DFT-PBEsol predicts that tetragonal BaLu₃ [P4/mmm] has an average DOS within approximately ±0.2 eV of the Fermi level of 1.556 states/eV per atom, an average band velocity magnitude at EF of 2.679 10⁵ m/s, a shear modulus (VRH average) of 18.14 GPa, an E_Hill of 45.36 GPa, a second-order elastic constant C11 of 67.59 GPa and a second-order elastic constant C12 of 1.11 GPa.

DFT-r2SCAN gives monoclinic ZnInAl₃ [Cm] an average DOS within approximately ±0.2 eV of the Fermi level of 0.391 states/eV per atom, a shear modulus (VRH average) of 8.16 GPa, an E_Hill of 23.44 GPa, a Poisson's ratio (Voigt–Reuss–Hill average) of 0.437, a longitudinal sound speed in the polycrystalline material of 4.017 km s⁻¹ and a shear sound speed (polycrystalline) of 1.346 km s⁻¹.